Simulation summary

DFT-LDA run on antipolar orthorhombic Pbca HfO2 with a cerium cation fraction of 6.25%, coherent with the (111) plane of the polar phase at -2% biaxial strain, in its own most stable orientation, one SQS supercell (Hf30Ce2O64) (remark: not checked against measurements) finished: energy referenced to the polar Pca21 film = -14.5 meV per formula unit
ωB97M-V/C-PCM//B3LYP-D4 run on the aqueous cleavage of the In-N bond of [In(OH)3-NH2]⁻ (a cluster model of InN in an alkali) by acid hydrolysis with H3O⁺, 3 further explicit waters, etchant at 1 mol/L, hydrolysis (remark: this method missed its lab check; the change with temperature is unreliable; the metal has fewer neighbors than in many solids, so may react far more easily than its film; the metal may hold too few waters; ωB97M-V's barriers on metals are below measured ones) finished: log10(k_Eyring/s⁻¹) per bond at 80 °C with 1 mol/L etchant = 5.9, log10(k_Eyring/s⁻¹) per bond at 160 °C with 1 mol/L etchant = 7.2